With the study of adsorption in HSE06 (starting from r2SCAN's structures), we obtain for trigonal Bi$_{6}$Au$_{11}$ReSb$_{12}$Te$_{6}$(10-11) in P-3, no. 147 a COOH adsorption energy (HSE06) of -0.74 eV, a COOH adsorption energy minus HCOO adsorption energy with the HSE06 hybrid functional of 0.09 eV and a HCOO adsorption energy (HSE06) of -0.83 eV.
With the study of adsorption in HSE06 (starting from r2SCAN's structures), we obtain for the (0001) surface of Ni8AuSn4Te8 in P63/mmc a COOH adsorption energy (HSE06) of -0.47 eV, a HCOO adsorption energy (HSE06) of -0.25 eV and a COOH adsorption energy minus HCOO adsorption energy with the HSE06 hybrid functional of -0.22 eV.
With the study of adsorption in HSE06 (starting from r2SCAN's structures), we obtain for the (110) surface of Co2BeAl in Fm-3m a COOH adsorption energy (HSE06) of -1.96 eV, a HCOO adsorption energy (HSE06) of -2.14 eV and a COOH adsorption energy minus HCOO adsorption energy with the HSE06 hybrid functional of 0.18 eV.
Calculations on beta-AlCuAu$_{2}$(110) with the study of adsorption in HSE06 (starting from r2SCAN's structures) yield a COOH adsorption energy (HSE06) of -0.57 eV, a HCOO adsorption energy (HSE06) of -1.55 eV and a COOH adsorption energy minus HCOO adsorption energy with the HSE06 hybrid functional of 0.98 eV.